First-principles data

With HSE06, we obtain for carbon substituting for aluminum neighboring an oxygen interstitial in corundum (Al2O3) (q = 0, S = 1/2, approximately C1 symmetry) (remark: this charge is never the stable one) a spin population summed over all Al atoms of -0.01 electrons, a spin population summed over all C atoms of 0.05 electrons and a spin population summed over all O atoms of 0.96 electrons.

With r2SCAN with HSE06 band edges, we obtain for scandium substituting for silicon in beta-Si3N4 (using elemental reference phases for the atomic chemical potentials) (remark: not converged with the cell's size; not checked against measurements) a formation energy (E_F = E_g/2) of 0.06 eV and a favored charge state for the Fermi level at the gap center of -1 e.

Calculations on aqueous [ZrBr(OH)3(H2O)2] (distorted octahedral, singlet) with ωB97M-V/SMD//B3LYP-D4 with no outer waters yield a Wiberg index W_Zr–Br of 0.57, a smallest Zr–O(hydroxide) Wiberg bond index (WBI) of 0.83, a WBI_max(Zr–OH) of 0.93 and a Wiberg bond index (WBI) of the Zr–water bond of 0.28.

Calculations on HfO2 with the monoclinic P21/c structure and 6.25% cationic substitution by Ti (coherent with the (001) plane of the polar phase at -3% biaxial strain, in its own most stable orientation, one SQS supercell (Hf30Ti2O64)) with r2SCAN+rVV10 (remark: not checked against measurements) yield a calculated band gap E_g (counting any defect levels) of 3.53 eV.

With HSE06, we obtain for nitrogen substituting for oxygen in beta-Ga2O3 [C2/m] (+1 charged defect at the triply coordinated O position with two Ga neighbors on tetrahedral sites, N shifts off-site during optimization) a distance r(N–O) to the nearest O (counting atoms neighbouring N or its initial position) of 1.52 angstrom, a N–O stretching force constant for the nearest O among the neighbors of N and of its initial site of 12.9 eV/Å², a length of each of the 2 shortest N–Ga contacts, counting neighbors of N and of its unrelaxed position of 1.96 angstrom, a longitudinal force constant between N and each of the 2 nearest Ga atoms neighboring it or its starting site of 8.6 eV/Å², a nitrogen–gallium separation (3rd closest Ga atom neighbouring N or its initial position) of 2.05 angstrom and a N–Ga stretching force constant for the 3rd nearest Ga among the neighbors of N and of its initial site of 5.1 eV/Å².

Calculations on the aqueous Sn(OH)3-OSn(OH)3 + HF2⁻ reaction (Sn–O cleavage, SnO2 cluster model) (1 further explicit water, etchant at 1 mol/L, a path on which the metal first binds the new group) with r2SCAN-D4/SMD//B3LYP-D4 (remark: this method missed its lab check; includes the metal's uptake of water; the metal may hold too few waters; with so few waters the separated reactants lie too high, so the etchant seems too reactive; forms with a further bridge, which can be much lower, were left out) yield an IM3 free energy (ΔG) measured from the separate reactants at 25 °C with a new group other than water attached to the metal before bond cleavage of -131.1 kJ/mol, a ΔG‡ of TS4 (Sn–O bond scission) measured from the separated reactants at 25 °C of -85.0 kJ/mol and a ΔG(separated reactants → product complex) at 25 °C of -88.4 kJ/mol.

With transition-state theory on optB88-vdW//r2SCAN+rVV10, we obtain for the reaction Ru(CO)3(tmm·H)* + H2 → RuH(CO)3* + tmm·H2 on amorphous SiO2 at a coverage of 4.1 OH/nm² after conversion of one O-H* site to O-Ru(CO)3(tmm·H)* by Ru(tmm)(CO)3 with no gaseous byproduct (1.45 nm² periodic slab, gas held at 10 Pa) (remark: not checked against measurements; one patch of a glass that a learned potential made; the slab has a lower form) an activation energy of the reaction from the adsorbed state, from the local Arrhenius slope at 250 °C of 1.24 eV, a log k (base 10, k in s⁻¹) for the surface reaction from the adsorbed state at 250 °C of 0.0, a log10 of the reverse rate constant in s⁻¹ at 250 °C of 5.5, a k_B T² d ln k_des/dT for the gaseous product at 250 °C of 0.48 eV, a log10[k_des(product) (s⁻¹)] at 250 °C of 11.4 and a log10 of the reaction probability per surface collision at 250 °C of -13.1.

With r²SCAN, we obtain for S segregant at the O-terminated Ir(111)/SiO2(0001) coincidence interface (SiO2 as α-quartz) (most energetically favourable site, 1 impurity atom per 0.83 nm², cell matching 13:4, misorientation 13.9°, strain on SiO2 -0.4%/-0.4%) (remark: an idealized interface, with no sites tried inside the SiO2; the partner has distorted) a nearest O neighbor distance of the S solute of 1.61 angstrom, a nearest Ir neighbor distance of the S solute of 2.19 angstrom, a Bader charge of the S solute of 0.57 e and a site volume of the S solute from Voronoi tessellation of 12.7 Å³.

With PBE0-D3(BJ)/SMD//B3LYP-D4 with no outer waters, we obtain for the aqueous complexation reaction [Fe(H2O)6]3+ + NH2OH = [Fe(NH2OH)(H2O)5]3+ + H2O (ligand, in any protonation state: hydroxylamine) (remark: the same calculation in ωB97M-V/SMD missed its lab check; the method's mean absolute error on like measurements is 8.8 log units) a binding constant expressed as log10 K at 25 °C of 9.0.

Calculations on aniline adsorbed on Ru(0001), with a full layer of H in fcc hollows (intact molecule, surface coverage 0.99 nm^-2) with vdW-DF2 (remark: not checked against measurements) yield an adsorption energy (negative if bound) of -0.60 eV.

Calculations on the reaction 2 Ru(C6H6)(chd)(g) + 3 SiH4(g) → Ru2Si3(s) + 4 C6H6(g) + 8 H2(g) (chd: 1,3-cyclohexadiene) with CCSD(T) with measured sublimation enthalpies and rev-vdW-DF2's formation energy of the solid yield a 298 K reaction enthalpy of -5.53 eV.

With harmonic transition-state theory on RPBE//rev-vdW-DF2, we obtain for the reaction CHOH* → HCO* + H* on Mo(321) a log₁₀ of the forward rate constant k_f (s⁻¹) at 200 °C of 9.5, a log₁₀ of the forward rate constant k_f (s⁻¹) at 300 °C of 10.1, a log₁₀ of the forward rate constant k_f (s⁻¹) at 400 °C of 10.6 and a log₁₀(k_−1/s⁻¹), reverse step, per site with θ = 1 for each reacting adsorbate, T = 300 °C of -4.4.